dimolybdenum nitride (Mo2N) [P6_3/mmc]
functional: PW91
density of states within about 0.4 eV of the Fermi energy: 0.718 states/eV per atom

potassium iodide (KI) [Immm], I-site Te, biaxial ε_∥ = -2.25% on (110), 25% Te
functional: TASK
M_tot per cell: 1 μ_B
largest atomic spin magnetic moment: 0.380 μ_B

CdI2-type magnesium chloride, freestanding sheet, layer count 2
functional: rev-vdW-DF2
electron affinity χ: 2.54 eV

zincite (zinc oxide), (11-20) face, 4.9 Å thick
functional: DFT-LDA
calculated smallest direct gap: 1.585 eV
measured: bulk ZnO (P63mc): band gap 3.3 eV (298 K)

Ti3C2Ge [P6_3/mmc], Ge-site As, sublattice concentration 1/8
functional: GGA-PBEsol
unit-cell edge length a: 3.067 angstrom
lattice parameter c: 17.68 angstrom
average distance from the dopant site to its 12 nearest neighbors: 2.890 angstrom
per-atom volume change ΔV/V_0: -0.105 %

Ba2MnO3 [C2/c], (001) face, 19.0 Å thick
functional: GGA-PBE
remark: not the ground state
calculated energy gap: 0.60 eV

B1 yttrium nitride, neutral Y vacancy, 32 atoms per supercell
functional: GGA-PBE
average outward breathing displacement of the defect's nearest neighbours: 0.173 angstrom
maximum host-atom displacement: 0.173 angstrom

open-framework silicon (Si24), (001) face, 19.0-Å-thick slab passivated with hydrogen
functional: GGA-PBEsol
electron affinity χ: 3.92 eV

FeB-type hafnium monosilicide [Pnma], (100) face, 10.4 Å thick
functional: GGA-PBE
average nearest-neighbor distance: 2.565 angstrom
slab thickness between the outermost nuclei: 8.714 angstrom
shortest interatomic distance: 2.444 angstrom

FeAg3 [Pm-3m]
functional: GGA-PBE
remark: not the ground state
heat of formation: 0.36 eV per atom

Cu3Al [P2_1/m], (010) face, 8.1 Å thick
functional: GGA-PBEsol
work function: 4.46 eV

YScB4 [Pmmm]
functional: rSCAN
remark: doubtful: it includes the strain energy of another functional's geometry
mixing energy relative to YB2 and ScB2 in the P6/mmm structure: 28.75 meV/atom

CdZn2S3 [I-4m2]
functional: GGA-PBE
calculated energy gap: 1.52 eV

CdCl2-type cobalt chloride, freestanding sheet, 1L
functional: rVV10
cleavage energy E_cl: 0.27 J m-2

Cd3F2Br2Cl2 [Fmmm]
functional: PBEsol+D3(BJ)
remark: doubtful: the cell and its end members may not have kept one structure
mixing energy relative to Cd3F2Br4 and Cd3F2Cl4 in the I4/mmm structure: -1.834 meV/atom

PtFeCo3Ni3 [C2/m]
functional: GGA-PBEsol
heat of formation: -0.03 eV per atom

aluminum niobate (AlNbO4) [Pbcn]
functional: MACE-MPA-0 (machine-learned potential)
mean atomic volume: 10.5 Å³ per atom

dicalcium silicide (Ca2Si) [Fm-3m], (111) face, 16.6 Å thick
functional: GGA-PBEsol
remark: doubtful: it includes the strain energy of another functional's geometry
surface energy γ: 0.56 J m-2

In4AlP5 [I-4]
functional: GGA-PBE
remark: without LO-TO splitting
highest phonon wavenumber at q = 0 (without LO–TO splitting): 395 cm^-1

WGeSi [Cm]
functional: GGA-PBE
heat of formation: -0.11 eV per atom

SnPtS3Se [Pm], freestanding sheet, 1L
functional: GLLB-SC
average electron effective mass: 0.52 m0

NiPt [R-3m], (11-20) surface, 9.5 Å film
functional: GGA-PBE
surface energy γ: 1.98 J m-2

Ni2CuSn [Ama2], (100) surface, 8.5 Å film
functional: PET-OMat-S (machine-learned potential)
surface energy γ: 1.20 J m-2

CSi2 [P3m1], (11-20) face, 4.8 Å thick
functional: DFT-LDA
density of states within about 0.2 eV of the Fermi energy: 0.378 states/eV per atom